DFT results

IrRhP2S2 in P21 | WC (remark: doubtful: it includes the strain energy of another functional's geometry) | excess enthalpy over a mechanical mixture of P213 IrPS and P213 RhPS -0.525 meV per atom